bare Cu(111), reaction [C4H9S]* + MoCl5 → Cl* + [C4H9S]MoCl4 at a full inhibitor layer of butanethiol (bound by BuSH → C4H9S* + ½ H2; 6.1 per nm²), less one molecule per cell,, 1.48 nm² cell, gas at 10 Pa; transition-state theory on optB88-vdW//r2SCAN+rVV10 (remark: not checked against measurements; each molecule is taken to wait as the bound ion; from a constrained structure, not a true saddle; the top may be a constrained point on the way into the layer; with estimated vibrations); log10 of the fraction of impinging molecules that react at 400 °C: 0.0
O-adsorbed NiAl(110) (θ = 17.3 O/nm², initially adsorbate-free surface), reaction 1/2 O2(g) → O(surface), lateral cell area of 0.92 nm²; RPBE//r2SCAN+rVV10 (remark: r2SCAN+rVV10 missed its lab check; a rebuilt layer, which a real surface needn't reach; r2SCAN+rVV10's magnetism here may be an artefact); avg. reaction energy, zero to current coverage: -3.50 eV; interval-averaged reaction energy (coverage from 13.0/nm² to the current coverage): -3.81 eV
InGaZnO4 quenched into the amorphous state at 270 K ps⁻¹, Zn atom (bonded to 4 O; 3.88 Å from the defect) at an O vacancy holding two H (charge +2; as one H on metal and a hydroxyl; the missing O was bonded to 2 In, 1 Ga and 1 Zn; nearest metals Ga at 1.7 Å, Zn at 2.2 Å, In at 2.3 Å, In at 2.3 Å and In at 3.7 Å); HSE06 on r2SCAN geometries (remark: such values missed their lab check; a learned potential made the glass); nuclear quadrupole coupling constant C_Q of ⁶⁷Zn: 27.1 MHz
Si(001)–SiO2 interface, Si atom (bonded to 1 N at 1.72 Å and 3 Si at 2.34 to 2.42 Å; bonded to the added N; 0.7 Å into the Si from the interface) at a Si dangling bond (backed by three Si, a model of the Pb1 centre) with added NH2 (charge 0; 0.6 Å into the amorphous SiO2 from the interface) in a stack; HSE06 ΔSCF (remark: atoms' shifts narrowly missed their lab check; one small model of the interface; the frozen core made Si's shifts 12% too large in test molecules); Si 2p binding energy shift with respect to the same atom without the defect: 0.24 eV
aqueous conversion of [Ga(H2NSO3)(H2O)5]²⁺ (octahedral, singlet, ligand bound by 1 sulfuryl O) to [Ga(H2NSO3)(H2O)5]²⁺ (octahedral, singlet, ligand bound by 1 amide N), ligand, in any protonation state: sulfamate; PBE0-D3(BJ)/SMD//B3LYP-D4 with no outer waters (remark: not checked against measurements); standard-state Gibbs free energy change (25 °C): 3.6 kJ mol⁻¹
hydrogen transfer from adsorbed SiHN(C(CH3)(NCH3))(CH3) to the Ir(111) surface leaving adsorbed SiN(C(CH3)(NCH3))(CH3); optB88-vdW//rev-vdW-DF2 (remark: not checked against measurements); reaction energy with each species adsorbed separately: 0.08 eV
gaseous GeF(NH2)⁻, doublet, anion of: amidofluorogermanium; ωB97X-D3(BJ); Ge–F separation: 1.873 angstrom; Ge–N separation: 1.935 angstrom; θ(F–Ge–N): 97 degrees
CH3NHCHCH2 adsorbed on Ru(0001); detailed balance with unit sticking on r2SCAN+rVV10//rev-vdW-DF2 (remark: the same calculation in rev-vdW-DF2 missed its lab check on binding energies); desorption rate constant at 200 °C, log10(k/s⁻¹): -6.9; desorption rate constant at 300 °C, log10(k/s⁻¹): -2.5; desorption rate constant at 400 °C, log10(k/s⁻¹): 0.6
amorphous In-Zn-O with In:Zn = 2:1, O atom (bonded to 3 In; 3.10 Å from the defect) at interstitial H (charge -1; as H on metal; nearest metals In at 1.9 Å, In at 2.1 Å, In at 3.6 Å, In at 3.7 Å and In at 3.8 Å); LAK on r2SCAN geometries (remark: such values missed their lab check; a learned potential made the glass; usually not the lowest form at this charge); oxygen-17 quadrupolar coupling C_Q: 3.51 MHz
gaseous AlMe(dmae), name: (2-dimethylaminoethoxo)(methyl)aluminium; ωB97M-V//ωB97X-D3(BJ); E(cation, optimized) − E(cation, neutral geometry): -1.15 eV; ΔE_relax (anion, neutral geometry → anion geometry): -0.37 eV
the reaction CH2CCHCCH* → CHCCHCCH* + H* on Mo(110); optB88-vdW//rev-vdW-DF2 (remark: the same calculation in rev-vdW-DF2 missed its lab check); barrier height from the adsorbed reactant to the transition state: 0.29 eV; apparent activation barrier, referenced to the gas-phase reactant: -5.40 eV
dititanium nitride (space group #136), Ni diffusion by exchange with a vacancy, occupying the Ti lattice site, associated with a missing Ti atom; optB86b-vdW on r2SCAN geometries (remark: not checked against measurements; activation energies built on it missed their lab check); E_m (3D): 2.25 eV; peak energy of the highest impurity–vacancy exchange step, measured from the most strongly bound impurity–vacancy pair: 1.34 eV
α-cristobalite SiO2(101) with 4.9 Si-CH3 per nm², C atom (in C4F6; bonded to F and 2 C, and to Si of the surface) of reacted hexafluorobutadiene (turned into C5H3F6 (with CH3 from the slab, on Si)), coverage 0.61 per nm²; PBEsol ΔSCF on r2SCAN+rVV10 geometries (remark: not checked against measurements; other products may be lower); core-level C 1s binding-energy shift (relative to C bonded to 2 C and F in gaseous C4F6): -1.77 eV
the gas-phase ion-pair formation e⁻ + SnHCl → SnH⁺ + Cl⁻ + e⁻; ωB97M-V//ωB97X-D3(BJ) (remark: not checked against measurements); 0 K thermochemical threshold energy: 7.53 eV
freestanding (100)-oriented nonpolar Pbcn HfO2 thin film with a thickness of 6 cation layers, indexed with a = 4.9 Å, b = 5.7 Å, c = 5.2 Å, 1 × (O → NH) per 30 Å² on each surface; r2SCAN+rVV10 (remark: not checked against measurements); average bond distance in metal layer 1 counting inward from the surface (mean of top and bottom): 2.056 angstrom; average bond distance in metal layer 2 counting inward from the surface (mean of top and bottom): 2.117 angstrom; average bond distance in metal layer 3 counting inward from the surface (mean of top and bottom): 2.083 angstrom
AlBr3 on Al-terminated γ-TiAl(110); r2SCAN+rVV10//rev-vdW-DF2 (remark: the same calculation in rev-vdW-DF2 missed its lab check; the slab's lower magnetic state isn't used); surface binding energy of the adsorbate, E_b (negative if bound): -2.23 eV; energy of formation from Al(s), HBr(g) and H2(g): -5.35 eV
hydroxylated monoclinic ZrO2(-111) surface (4.5 bridging OH/nm²), surface O atom (bonded to 3 Zr, and to Mo of the adsorbate; 0.8 Å below the adsorbate-free surface's top heavy atom) beside intact adsorbed MoO2Cl2, 0.75 nm⁻² coverage; PBEsol ΔSCF on r2SCAN+rVV10 geometries (remark: its lab check passed, but had no case like this; a bond of the surface opens); O 1s XPS binding energy referred to the vacuum level of the surface before adsorption and calibrated to a single measured peak: 535.38 eV; O 1s core-level shift with respect to the substrate line: 0.55 eV
amorphous indium gallium zinc oxide with an atomic ratio of In:Ga:Zn = 2:1:1, O atom (bonded to 1 In and 2 Ga; 3.85 Å from the defect) at an O vacancy holding two H (charge +2; as one H on metal and a hydroxyl; the missing O was bonded to 1 In, 1 Ga and 1 Zn; nearest metals Ga at 1.8 Å, Zn at 2.1 Å, In at 2.1 Å, Ga at 3.0 Å and Zn at 3.6 Å); r²SCAN (remark: not checked against measurements; a learned potential made the glass; includes a lasting rearrangement of the glass; without the cell's charged background, about 0.2 eV higher per unit of positive charge; with the core hole its sign may differ); O 1s BE shift (initial state only) vs. mean O BE of the defect-free film: -0.05 eV; O 1s binding energy shift in the initial-state approximation, relative to the same atom without the defect: -0.29 eV
SiMe3(NMe2) adsorbed on bare hexagonal La2O3(0001), molecular adsorbate, areal density 0.83 nm⁻²; r2SCAN+rVV10 (remark: not checked against measurements); adsorption energy, negative when adsorption is favourable: -0.95 eV
gas-phase reaction e + BF(OH)2 → B(OH)2 + F⁺ + 2e; B2GP-PLYP-D3(BJ)//ωB97X-D3(BJ) (remark: not checked against measurements); 0 K thermochemical threshold energy: 24.54 eV
bare tungsten(110), reaction HfCl4 → HfCl3* + Cl* at a full inhibitor layer of benzotriazole (bound by benzotriazole → C6H5N3*; 2.0 per nm²), A = 1.48 nm², P = 10 Pa; transition-state theory on r2SCAN+rVV10 (remark: not checked against measurements; with estimated vibrations); Arrhenius E_a of the reaction from the adsorbed state at 250 °C: 0.30 eV; log10 of the first-order pre-exponential factor for reaction of the adsorbed species in s⁻¹ at 250 °C: 13.1; decadic logarithm of the rate coefficient in s⁻¹ for reaction out of the adsorbed state at 250 °C: 10.2; log10 of the reverse rate constant in s⁻¹ at 250 °C: 5.0; log10 of forward reaction events per site per second at 250 °C, disregarding the reverse reaction: 4.1
gas-phase reaction [MgMe2]2 → 2 MgMe2; r2SCAN-D4//PBE0-D3(BJ) (remark: not checked against measurements); enthalpy of dissociation at 298 K: 114.4 kJ mol⁻¹
amorphous In-Ga-O with In:Ga = 2:1, In atom (bonded to 5 O; to 6 O without the defect; 2.63 Å from the defect) at an O vacancy (charge +2; the missing O was bonded to 2 In and 2 Ga; nearest metals Ga at 2.2 Å, In at 2.6 Å, In at 2.7 Å, Ga at 2.7 Å and Ga at 3.4 Å); HSE06 on r2SCAN geometries (remark: such values missed their lab check, which had only other elements; a learned potential made the glass); ¹¹⁵In nuclear quadrupole coupling constant (C_Q): 221 MHz
formation of the CaF⁺/F⁻ ion pair in electron collisions with free CaF2 molecules; r2SCAN-D4//ωB97X-D3(BJ) (remark: not checked against measurements); 0 K thermochemical threshold energy: 8.43 eV